DFT results

tetragonal Mn2NiIn3 (No. 123), +1% biaxial strain in the (110) plane
functional: SevenNet-0 (machine-learned potential)
strain-induced change in total energy: 1.071 meV atom⁻¹
mean in-plane stress σ_∥ (positive = tensile): 0.973 GPa

trigonal HfTi3Si2C6 (No. 156)
functional: DFT-PBEsol
remark: doubtful
hole conductivity effective mass (directional harmonic mean): 1.897 mₑ

UCoGa5 (P4/mmm)
functional: HSEsol
magnetization M: 0.0 μB/atom

trigonal Ga3Se2S (No. 156), at 8 GPa
functional: r2SCAN+D3(BJ)
mean atomic volume: 20 Å^3/atom